We ran DD-PBE0 on HSE06 geometries on Cu on Zn's site next to Sn on Zn's site in wurtzite ZnO (P63mc) (charge +2, spin 1/2, about C1 symmetry, nucleus: Sn with 4 O at 1.95 to 1.96 Å, part of the defect, 3.49 Å from the atom with the most spin) and found that its spin density integrated over the atom's Voronoi cell is 0.000 electrons.